Simulation summary

Compound; Symmetry; Case; Method; Remark; Result
α-cristobalite SiO₂(101) with 4.9 Q³ silanols/nm²; -; "Hf atom (in C2H7Cl2HfN2; bonded to 2 N and 2 Cl, and to 2 O of the surface) of the adsorbed product of the step O-HfCl3* + Me2NNH2 → O-HfCl2(NHNMe2)* + HCl (earlier: HfCl4 binds at O-H and loses Cl as HCl), θ = 0.61 nm⁻²"; HSE06 ΔSCF on r2SCAN+rVV10 geometries; "its lab check passed, but had no case like this; its calibration, in a metal, may not carry over; the product may have lower forms; less sure for a transition metal in a compound"; EB(Hf 4f7/2) (adsorbate-free surface E_vac = 0, calibrated to one experimental line) 22.34 eV
dmbd (2,3-dimethylbutadiene) H-loss step Ru(dmbd)(CO)₃* → Ru(CH₃C(CH₂)C(CH₂)CH₂)(CO)₃* + H* on Ru(101̄5) precovered with 5.9 NH per nm²; -; 1.69 nm² cell, dmbd: 2,3-dimethylbutadiene; harmonic transition-state theory on rev-vdW-DF2; "this method missed its lab check on clean surfaces' barriers; the layer rearranges into a higher form than its reference, and a lower one may exist; an adsorbed state may be short-lived; the barrier may be far too high, as the path may not begin at the reactant's lowest pose; the search may have missed a lower arrangement of the layer; may be too fast, as any rise to the separated fragments isn't counted; further bonds break past the saddle"; "log10 of the forward rate coefficient in s⁻¹ at 200 °C 10.2; log10 of the forward rate coefficient in s⁻¹ at 300 °C 10.6; log10 of the forward rate coefficient in s⁻¹ at 400 °C 10.9"
HfZrO₄ (HZO); Pc, no. 7; Sc_Hf-Hᵢ associate, polar orthorhombic phase, Hf and Zr in alternate (001) planes, charge +1, spin 1/2, about C1 symmetry, nucleus: Zr with 7 O at 2.02 to 2.28 Å, 2.28 Å from the atom with the most spin; DD-PBE0 on HSE06 geometries; -; "e²qQ/h (⁹¹Zr) -35.2 MHz; atomic spin population (Voronoi partitioning) -0.009 electrons"
intermediate for Al-N bond breaking in aqueous H₃PO₄ etching of AlN (cluster model Al(OH)₂(H₂O)-NH₂); -; "3 further explicit waters, etchant at 1 mol/L, a path on which the metal first binds the new group; at this point: with the bond whole and a new group other than water on the metal"; B3LYP-D4/C-PCM; -; length of the Al–N bond to the leaving group 2.020 Å